According to SG4, Nb<sub>5</sub>TiSb<sub>2</sub> in P-4m2 has a ΔE<sub>f</sub> of -0.39 eV atom⁻¹.
According to LDA, NiCo<sub>3</sub>Rh<sub>2</sub> in C2/m (+2% uniaxial strain along [001]) has a magnetic moment per atom of 1.00 μB/atom.
At the r²SCAN level, Ca2Pd2Ag in C2/m shows a cell volume per atom of 21.8 Å³ per atom.
According to MACE-MPA-0 (machine-learned potential), GaCuPt<sub>2</sub> in Pmmm has a ΔE<sub>f</sub> of -0.45 eV atom⁻¹.
At the PET-MAD-S 1.6 (machine-learned potential) level, Rh in P6<sub>3</sub>/mmc (remark: without LO-TO splitting) shows a top zone-centre optical mode of 237 cm⁻¹.
At the r²SCAN level, SrCO<sub>3</sub> in R3m shows a hole eff. mass (directional harmonic avg.) of 1.870 mₑ.
According to PET-OMat-S (machine-learned potential), BiHfMg in P4/nmm has a softest optical mode frequency at q = 0 (negative if unstable) of 50.95 cm⁻¹.
At the SOGGA11 level, Si<sub>2</sub>GeSn in Pmm2 shows a ΔE<sub>f</sub> of 0.09 eV atom⁻¹.
At the HSE06 level, AsVO<sub>4</sub> in I4<sub>1</sub>/amd shows a computed minimum direct energy gap of 2.493 eV and a hole eff. mass (directional harmonic avg.) of 0.550 mₑ.
According to LDA, face-centered cubic Pb has a bulk elastic modulus of 53 GPa. Measurements on Pb (Fm-3m) find a bulk modulus of 44 GPa (298 K).
At the HSE12 level, Al<sub>3</sub>NPAs in P3m1 (+0.5% biaxial strain in the (11-20) plane) shows a computed VBM–CBM gap of 0.42 eV.
At the r²SCAN level, Zr2CuB2 in Cmmm (on the lattice of Ti2CuB2) shows an average nearest-neighbor distance ⟨d<sub>NN</sub>⟩ of 2.094 Å and an average distance from the Zr site to its 6 nearest neighbors of 2.386 Å.
According to r²SCAN+rVV10, GaNiTi<sub>4</sub>C<sub>2</sub> in P-6m2 has a DOS within ~0.2 eV of E<sub>F</sub> of 0.440 states/eV per atom.
According to HSE06+D3, RuHfI<sub>4</sub>Br<sub>2</sub> in C2/m has a computed VBM–CBM gap of 2.55 eV.
At the HSE06 level, Al<sub>3</sub>Ru in Pmmn shows a DOS within ~0.2 eV of E<sub>F</sub> of 0.488 states/eV per atom.
At the r²SCAN level, Zr<sub>8</sub>As<sub>3</sub>P in I4mm shows a cell volume per atom of 19.5 Å³ per atom.